compound	symmetry	system	method	remark	result	experimental value
intermetallic Pd3Cu	#65	-	LDA	doubtful	mean carrier speed at the Fermi energy 3.375 10⁵ m/s	-
L12 Pd3Ni	-	keeping the Al3Ni lattice	LAK	doubtful	mean carrier speed at the Fermi energy 2.987 10⁵ m/s	-
In2AsN	#115	(001) in-plane biaxial strain of -3%, no out-of-plane cell relaxation	PBE+D3(BJ)	-	mean carrier speed at the Fermi energy 3.059 10⁵ m/s	-
NbAlN2	P-3m1	-1.2% biaxial strain in the (0001) plane	GGA-PBEsol	doubtful	mean carrier speed at the Fermi energy 4.466 10⁵ m/s	-
intermetallic WNb2	#164	(0001) in-plane biaxial strain of +1%, no out-of-plane cell relaxation	LDA	doubtful	mean carrier speed at the Fermi energy 4.668 10⁵ m/s	-
MoSSe	#156	keeping the HfSSe lattice	rev-vdW-DF2	-	mean carrier speed at the Fermi energy 1.639 10⁵ m/s	-
SiPb	#194	-	revPBE	doubtful	mean carrier speed at the Fermi energy 9.961 10⁵ m/s	-
tantalum niobium carbide TaNbC	#156	-1.5% equibiaxial strain in (11-20)	GGA-PBEsol	doubtful	mean carrier speed at the Fermi energy 3.088 10⁵ m/s	-
NaTiNBr	R3m	+1.5% biaxial strain in the (0001) plane	optB86b-vdW	-	mean carrier speed at the Fermi energy 1.531 10⁵ m/s; highest spin moment of any atom 0.820 μ_B; strain energy per atom 4.607 meV per atom; average in-plane normal stress (+ tensile, − compressive) 3.106 GPa	-
Bi	#225	-	GGA-PBEsol	-	mean carrier speed at the Fermi energy 12.83 10⁵ m/s	-
intermetallic Ti2Ag	#139	keeping the Zr2Ag lattice	LDA	-	mean carrier speed at the Fermi energy 3.032 10⁵ m/s	-
Ag	-	-	GGA-PBE	-	mean carrier speed at the Fermi energy 14.18 10⁵ m/s; Voigt–Reuss–Hill shear modulus 28.77 GPa; polycrystalline Young's modulus (Hill) 78.22 GPa; C11 113.1 GPa; C12 82.63 GPa; C44 43.97 GPa	shear modulus = 30.3 GPa (293 K, isotropic aggregate), Young's modulus = 83 GPa (fcc), C11 = 124 GPa (A1, single crystal, 298 K, adiabatic), C12 = 89.4 GPa (single crystal), C44 = 46.1 GPa (single crystal)
WO2Cl	#123	+1.6% equibiaxial strain in (001)	AM05	-	mean carrier speed at the Fermi energy 6.550 10⁵ m/s	-
intermetallic TiMoAl2	#123	-	GGA-PBE	doubtful	mean carrier speed at the Fermi energy 2.938 10⁵ m/s	-
HfN	P63/mmc	-	GGA-PBE	doubtful	mean carrier speed at the Fermi energy 4.951 10⁵ m/s	-
intermetallic NiCu	#221	-	LDA	-	mean carrier speed at the Fermi energy 2.237 10⁵ m/s; highest spin moment of any atom 0.106 μ_B; ΔE relative to the CuPt-type structure 81.87 meV per atom	-
CsCl-type AgLi	Pm-3m	-	GGA-PBE	doubtful	mean carrier speed at the Fermi energy 8.931 10⁵ m/s	-
intermetallic NaCu2	#191	-	PBE+D3(BJ)	doubtful	mean carrier speed at the Fermi energy 9.798 10⁵ m/s	-
gold gallium selenide AuGaSe2	#156	-	GGA-PBEsol	doubtful	mean carrier speed at the Fermi energy 2.952 10⁵ m/s	-
intermetallic TiNiCuLi	#99	-	PW91	-	mean carrier speed at the Fermi energy 3.281 10⁵ m/s	-
ordered Hf0.5Zr0.5N	#187	-	r²SCAN	doubtful	mean carrier speed at the Fermi energy 5.923 10⁵ m/s	-
gold aluminum oxide AuAlO2	#123	-	r2SCAN+D4	-	mean carrier speed at the Fermi energy 2.232 10⁵ m/s	-
molybdenum zirconium nitride MoZrN2	#187	keeping the HfZrN2 lattice	r2SCAN+SOC	doubtful	mean carrier speed at the Fermi energy 3.037 10⁵ m/s	-
CsCl-type AlCo	-	at 2.5 GPa	BLYP	doubtful	mean carrier speed at the Fermi energy 2.758 10⁵ m/s	-
intermetallic SnPb3	#156	at 0.5 GPa	LDA	-	mean carrier speed at the Fermi energy 4.401 10⁵ m/s	-
WHfCSi	R3m	-	r²SCAN	-	mean carrier speed at the Fermi energy 3.729 10⁵ m/s	-
ordered Sn0.5Ge0.5	#194	-	GGA-PBE	-	mean carrier speed at the Fermi energy 9.269 10⁵ m/s; Voigt–Reuss–Hill shear modulus 15.62 GPa; polycrystalline Young's modulus (Hill) 42.26 GPa; total energy with respect to the P3m1 structure 126.8 meV per atom; Poisson's ratio (Voigt–Reuss–Hill average) 0.352; polycrystalline P-wave velocity 3.285 km/s	-
NbTaAsP	#44	-1.5% equibiaxial strain in (001)	GGA-PBEsol	-	mean carrier speed at the Fermi energy 3.411 10⁵ m/s	-
intermetallic Co3Rh	#166	-	GGA-PBE	-	mean carrier speed at the Fermi energy 2.977 10⁵ m/s; spin polarization near the Fermi level -53.40 %; highest spin moment of any atom 1.799 μ_B; direction-averaged Drude plasma frequency 6.467 eV; ħω_p,ab 6.718 eV; unscreened plasma frequency along c 5.931 eV	-
GaAuOTe	#160	at 2 GPa	rSCAN	doubtful	mean carrier speed at the Fermi energy 9.192 10⁵ m/s	-
intermetallic TiGa3	#221	-	GGA-PBEsol	doubtful	mean carrier speed at the Fermi energy 5.770 10⁵ m/s	-
B2 NiMn	Pm-3m	-	GGA-PBE	doubtful	mean carrier speed at the Fermi energy 3.213 10⁵ m/s	-